Ti(NMe2)4 adsorbed on bare Cu(111), 0.67 intact molecules per nm² / rev-vdW-DF2 (remark: the same calculation in r2SCAN+rVV10 missed its lab check) / adsorption energy, negative when adsorption is favourable: -1.13 eV
chlorine atom adsorbed on the clean (100) facet of TiN, areal density of adsorbates: 0.86 nm⁻² / RPBE (remark: the same calculation in r2SCAN+rVV10 missed its lab check) / adsorption energy, negative when adsorption is favourable: -3.62 eV / E(adsorbate/surface) − E(surface) − ½E(Cl2): -2.32 eV
SiCl3N(C(CH3)(NCH(CH3)2))(CH(CH3)2) on Si-terminated CoSi2(111) / optB88-vdW//rev-vdW-DF2 (remark: the same calculation in rev-vdW-DF2 missed its lab check; a lower, chelated state may have been missed) / surface binding energy of the adsorbate, Eb (negative if bound): -0.61 eV / formation energy relative to CH4(g), NH3(g), SiH4(g), HCl(g) and H2(g): 2.92 eV
HF/bixbyite-In2O3(111) (clean surface), 0.56 intact molecules per nm² / RPBE-D3//r2SCAN+rVV10 (remark: not checked against measurements; at best metastable, as a reacted form is lower in r2SCAN+rVV10) / adsorption energy, negative when adsorption is favourable: -0.18 eV
EtI adsorbed on bare α-MoO3(010), coverage 0.77 per nm², intact / HSE06-D3//r2SCAN+rVV10 (remark: not checked against measurements) / adsorption energy, negative when adsorption is favourable: -0.41 eV
NH3 adsorbed on Mo(110) with a precoverage of 1.7 (CH3)3CN nm⁻², simulation cell of 1.75 nm² in the surface plane / r2SCAN+rVV10//rev-vdW-DF2 (remark: the same calculation in rev-vdW-DF2 missed its lab check on clean surfaces) / surface binding energy of the adsorbate, Eb (negative if bound): -1.10 eV
Si(OEt)4 adsorbed on bare anatase TiO2(101), 0.52 intact molecules per nm² / RPBE-D3//r2SCAN+rVV10 (remark: not checked against measurements; at best metastable, as a reacted form is lower in r2SCAN+rVV10) / adsorption energy, negative when adsorption is favourable: -1.53 eV
atomic Br adsorbed on hydroxylated α-Al2O3(0001), with 15.3 bridging OH per nm², areal density of adsorbates: 0.73 nm⁻² / r2SCAN+rVV10 (remark: not checked against measurements) / adsorption energy, negative when adsorption is favourable: -0.99 eV / E(adsorbate/surface) − E(surface) − ½E(Br2): 0.18 eV
AlCl3/a-HfO2 (6.7 F nm⁻²), 0.84 intact molecules per nm² / HSE06-D3//r2SCAN+rVV10 (remark: not checked against measurements; one small patch, and a learned potential made the glass; counts from the monomer, though the vapour can be largely dimers; the surface is metastable, as it has a lower form) / adsorption energy, negative when adsorption is favourable: -2.40 eV
AlBr adsorbate on Al3Ta(110), Al-terminated / rev-vdW-DF2 (remark: this method missed its lab check; the surface itself rearranges; some starts fell apart, so it may be short-lived) / surface binding energy of the adsorbate, Eb (negative if bound): -1.56 eV / formation energy, ΔE_form, using solid Al, HBr gas and H2 gas as references: -1.18 eV
SiH4 adsorbed on bare monoclinic WO3(001), coverage 0.92 per nm², intact / HSE06-D3//r2SCAN+rVV10 (remark: not checked against measurements; at best metastable, as a reacted form is lower in r2SCAN+rVV10) / adsorption energy, negative when adsorption is favourable: -0.54 eV
Mo(NtBu)2(NMe2)2 adsorbed on bare Co(0001), 0.68 intact molecules per nm² / r2SCAN+rVV10 (remark: this method missed its lab check; partly dissociated, with a bond stretched by over 18%) / adsorption energy, negative when adsorption is favourable: -2.83 eV
atomic H adsorbed on bare Rh(111), coverage 1.01 per nm² / r2SCAN+rVV10 (remark: this method missed its lab check) / adsorption energy, negative when adsorption is favourable: -2.95 eV / E(adsorbate/surface) − E(surface) − ½E(H2): -0.61 eV
SiCl2F2 on the Si-terminated PtSi(011) surface (axes b < a < c) / r2SCAN+rVV10//rev-vdW-DF2 (remark: the same calculation in rev-vdW-DF2 missed its lab check) / surface binding energy of the adsorbate, Eb (negative if bound): -0.38 eV / E_f (vs. HF(g), SiH4(g), HCl(g), H2(g)): -4.80 eV
RuCp2 adsorbed on Si(100)-(2×1), with one H on each dimer atom, 0.85 intact molecules per nm² / RPBE-D3//r2SCAN+rVV10 (remark: not checked against measurements) / adsorption energy, negative when adsorption is favourable: -0.50 eV
SiH4 adsorbed on a β-Si3N4(0001) surface terminated with 6.0 NH2 nm⁻² and 6.0 NH nm⁻², 0.67 intact molecules per nm² / HSE06-D3//r2SCAN+rVV10 (remark: not checked against measurements) / adsorption energy, negative when adsorption is favourable: -0.29 eV
Ta(NtBu)(NEt2)3 adsorbed on fluorinated monoclinic ZrO2(-111), with 18.0 F per nm², 0.56 intact molecules per nm² / HSE06-D3//r2SCAN+rVV10 (remark: not checked against measurements; the surface is metastable, as it has a lower form; a bond of the surface opens) / adsorption energy, negative when adsorption is favourable: -1.91 eV
Ru(PF3)5 on N-precovered Ru(0001) (3.8 N/nm²), simulation cell of 1.59 nm² in the surface plane / r2SCAN+rVV10//rev-vdW-DF2 (remark: the same calculation in rev-vdW-DF2 missed its lab check on clean surfaces) / surface binding energy of the adsorbate, Eb (negative if bound): -0.93 eV / ΔE_ads relative to the clean surface (positive = weaker adsorption): -0.14 eV
octafluorocyclobutane adsorbed on Si0.5Ge0.5(100)-(2×1), with one H on each dimer atom, 0.82 intact molecules per nm² / ωB97M-V//r2SCAN+rVV10 (remark: not checked against measurements; one random arrangement of the alloy) / adsorption energy, negative when adsorption is favourable: -0.35 eV
SiMe2(NMe2)2 adsorbed on bare cubic TaN(100), distorted, coverage 0.65 per nm², intact / rev-vdW-DF2 (remark: the same calculation in r2SCAN+rVV10 missed its lab check; partly dissociated, with a bond stretched by over 18%; the thin slab distorts; the surface is metastable, as it has a lower form) / adsorption energy, negative when adsorption is favourable: -2.04 eV
CH3F adsorbate on NiSi2(111), Si-terminated / rev-vdW-DF2 (remark: this method missed its lab check) / surface binding energy of the adsorbate, Eb (negative if bound): -0.17 eV / ΔE_form with CH4, HF and H2 gases as the energy reference: 0.94 eV
SiF2 adsorbed on α-cristobalite SiO2(101) with 2.4 OSiMe3 and 2.4 OH per nm², coverage 0.61 per nm², intact / r2SCAN+rVV10 (remark: not checked against measurements; distant slab atoms move, so it may depend on the cell's size; one of several forms of this termination; at best metastable, as a reacted form is lower in r2SCAN+rVV10) / adsorption energy, negative when adsorption is favourable: -0.73 eV
NH2 adsorbed on a free monolayer of WSe2, coverage 0.66 per nm², intact / RPBE-D3//r2SCAN+rVV10 (remark: not checked against measurements) / adsorption energy, negative when adsorption is favourable: -0.24 eV
WCl5 adsorbed on OH-terminated 4H-SiC(0001), with one OH on each top Si atom, 1.02 intact molecules per nm² / HSE06-D3//r2SCAN+rVV10 (remark: not checked against measurements; an idealized termination) / adsorption energy, negative when adsorption is favourable: -0.58 eV